Simulation summary

HSE predicts that the aluminum vacancy complexed with hafnium replacing aluminum in corundum (Al₂O₃) (charge 0, spin 1, about C1 symmetry, nucleus: Al with 6 O at 1.82 to 1.98 Å, 1.93 Å from the atom with the most spin, mean of 2 alike) (remark: the isotropic part lacks core polarization) has an isotropic component of the aluminum-27 hyperfine interaction of -11.9 MHz and an axial part b of the aluminum-27 hyperfine interaction (A∥ = A_iso + 2b) of 0.63 MHz.